| crystal | space group | system | method | remark | surface formation energy [J/m^2] |
|---|---|---|---|---|---|
| PbZnO2 | P21/m | (010) surface, 16.5 Å film | PBEsol | doubtful: the cells may differ in a second way, such as a distortion that only some of them made, so their differences needn't come from the stated change | 0.3 |
| rhombohedral Al4C3 | R-3m | (11-20) surface, 8.3 Å film | PBEsol | - | 2.0 |
| YScAlN3(11-20) surface | P3m1 | thickness t = 9.5 Å | LDA | - | 2.3 |
| RbSmTe2 | R-3m | (11-20) surface, 4.6 Å film | PBEsol | - | 0.4 |
| rock-salt scandium(III) nitride(001) surface | Fm-3m | thickness t = 4.5 Å | WC | - | 1.3 |
| RuAg2(111) surface | Fm-3m | thickness t = 10.8 Å | PET-OMat-S (machine-learned potential) | - | 0.8 |
| ε-Ti2N | P42/mnm | (100) surface, 5.0 Å film | SevenNet-0 (machine-learned potential) | - | 2.3 |
| In2PAs(11-20) surface | R3m | thickness t = 10.6 Å | rev-vdW-DF2 | doubtful: it includes the strain energy of another functional's geometry | 0.7 |
| KMnP | P4/nmm | (100) surface, 3.8 Å film | SevenNet-0 (machine-learned potential) | not the ground state | 0.6 |
| HfMoN2(11-20) surface | P-6m2 | thickness t = 8.8 Å | PBE | doubtful: it includes the strain energy of another functional's geometry | 2.2 |
| hafnon (hafnium(IV) silicate) | - | (110) surface, thickness t = 9.4 Å | PBEsol | doubtful: it includes the strain energy of another functional's geometry | 1.4 |
| CdZnTe2 | Pmn21 | (100) surface, 4.5 Å film | PBE | - | 0.1 |
| Co2NiCu(100) surface | I4/mmm | thickness t = 6.9 Å | EAM (force field) | - | 1.9 |
| Pb2CGe(11-20) surface | R3m | thickness t = 4.1 Å | PET-MAD-S 1.6 (machine-learned potential) | - | 0.5 |
| MgCdSe2(11-20) surface | R3m | thickness t = 10.8 Å | r2SCAN+rVV10 | doubtful: it includes the strain energy of another functional's geometry | 0.5 |
| SnGe2O6(001) surface | C2/c | thickness t = 5.3 Å | SevenNet-0 (machine-learned potential) | - | 1.1 |
| α-tungsten diphosphide(100) surface | - | thickness t = 14.8 Å | MACE-MPA-0 (machine-learned potential) | - | 1.6 |
| In2NAs(11-20) surface | P3m1 | thickness t = 5.8 Å | PET-OMat-S (machine-learned potential) | - | 0.4 |
| FeRu(001) surface | Fd-3m | thickness t = 3.7 Å | PBEsol | not the ground state | 3.0 |
| hexagonal lanthanum(III) oxide(0001) surface | - | thickness t = 12.1 Å | SevenNet-0 (machine-learned potential) | - | 0.7 |
| Au3CuSn4(100) surface | C2/m | thickness t = 16.1 Å | PET-OMAD-S (machine-learned potential) | - | 1.0 |
| CsCl-type CoFe(110) surface | - | thickness t = 12.1 Å | PBE | - | 2.3 |
| In2PSb(11-20) surface | R3m | thickness t = 4.4 Å | PBE | doubtful: it includes the strain energy of another functional's geometry | 0.3 |
| Ni2InSb | Pmn21 | (100) surface, 7.7 Å film | PBEsol | - | 1.2 |